crystal & space group & case & theory & surface energy [J/m^2] & experiment \\
\hline
Ba4Zr3O10 & I4/mmm & (102) surface, ending in ZrO2 over BaO, BaO, ZrO2 and BaO & DFT (r2SCAN) & 1.39 & - \\
CuFSSr & P4/nmm & (100) slab, terminated by CuFSSr over CuFSSr & DFT (r2SCAN) & 0.69 & - \\
F4Sn & I41/amd & (112) slab, terminated by F over F and Sn & DFT (r2SCAN) & 0.19 & - \\
Br6Eu4O & P63mc & (10-10) slab, terminated by Br over 2 Br & r2SCAN+rVV10 & 0.33 & - \\
Ni3Pt & P4/mmm & (102) slab, terminated by Ni3Pt over Ni3Pt & DFT (r2SCAN) & 1.83 & - \\
Ba2Ga3Pd2 & C2/m & (100) slab, terminated by Ga over Ba & DFT (r2SCAN) & 0.73 & - \\
La5O12Ti2 & C2/m & (001) slab, terminated by half a layer of La over 2 O & DFT (r2SCAN) & 0.85 & - \\
L10 AuCu & P4/mmm & (001) slab, terminated by half a layer of Au over Cu & DFT (r2SCAN) & 1.43 & - \\
PtSn2Sr2 & C2/m & (010) slab, terminated by PtSn2Sr2 over PtSn2Sr2 & DFT (r2SCAN) & 0.84 & - \\
Ba3In4Mg7 & C2/m & (001) slab, terminated by half a layer of Mg over Mg and Mg & DFT (r2SCAN) & 0.60 & - \\
rock-salt BrNa & - & (210) slab, terminated by BrNa over BrNa & r2SCAN+rVV10 & 0.34 & BrNa (Fm-3m): surface energy = 0.178 J/m² ((001) face, extrapolated to 0 K, cleavage or contact angle) \\
low cordierite Al4Mg2O18Si5 & - & (111) slab, terminated by half a layer of O over MgO & DFT (r2SCAN) & 1.68 & - \\